According to PBE, a sheet of NbS2 has a vacuum work function of 6.22 eV.
According to PBE, a 2D sheet of SnSeTe (with the lattice vectors of MoSeTe) (remark: doubtful) has a vacuum work function of 5.41 eV.
According to PBE, a 2D sheet of CuO (copper monoxide) has a vacuum work function of 4.13 eV.
According to TPSS, a 2D sheet of C (carbon) (ε_biax = +1% in plane) has a vacuum work function of 4.23 eV.
According to PBE, a 2D sheet of NbWS₄ (uniaxial ΔL/L0 = +1% along the in-plane direction orthogonal to a shortest lattice vector) has a vacuum work function of 5.90 eV.
According to PBE, a sheet of WZrS4 has a vacuum work function of 6.03 eV.
According to PBE, a 2D sheet of MoPtS₄ has a vacuum work function of 5.15 eV.
According to PBEsol, a 2D sheet of Zr₂TaNbS₄Se₄ (ε_biax = +0.75% in plane) (remark: doubtful) has a vacuum work function of 5.26 eV.
According to LDA, a sheet of WReS2Se2 (remark: doubtful) has a vacuum work function of 4.79 eV.
According to PBEsol, a 2D sheet of VHfS₂Se₂ (uniaxial Δa/a0 = +2% at fixed transverse dimensions, with a the shortest lattice vector) (remark: doubtful) has a vacuum work function of 5.50 eV.
According to MS2, a 2D sheet of NbWS₂Te₂ (ε_biax = +0.5% in plane) (remark: doubtful) has a vacuum work function of 4.98 eV.
According to LDA, a sheet of TiSe2 has a vacuum work function of 5.44 eV.
According to PBEsol, a sheet of HfSnS2Se2 (remark: doubtful) has a vacuum work function of 5.92 eV.
According to r2SCAN+rVV10, a 2D sheet of NbW₂S₆ (ε_biax = -1% in plane) has a vacuum work function of 5.93 eV.
At the PBEsol level, a 2D sheet of VSSe (remark: doubtful) shows a vacuum work function of 5.46 eV.
According to PBEsol, a 2D sheet of HfTaSn₂S₈ has a vacuum work function of 5.71 eV.
According to PBEsol, a sheet of Zr2WVSe8 has a vacuum work function of 5.10 eV.
At the WC level, a 2D sheet of VMoS₂Se₂ (remark: doubtful) shows a vacuum work function of 4.83 eV.
At the r²SCAN level, a 2D sheet of CoO₂ (cobalt(IV) oxide) (remark: doubtful: the run may have ended in a false, metastable or unconverged electronic or spin state) shows a vacuum work function of 8.09 eV.
At the optB88-vdW level, a 2D sheet of HfZrSn₂Se₈ (uniaxial strain of +1.2% parallel to the shortest primitive vector) shows a vacuum work function of 6.13 eV.
According to r²SCAN, a sheet of MoReS4 (on the lattice of MoReSe4) has a vacuum work function of 4.62 eV.
At the LDA level, a 2D sheet of TaWS₄ shows a vacuum work function of 6.16 eV.
According to LDA, a 2D sheet of LaI₂ (lanthanum diiodide) has a vacuum work function of 4.02 eV.
According to r²SCAN, a 2D sheet of TaSe₂ (tantalum(IV) selenide) has a vacuum work function of 4.71 eV.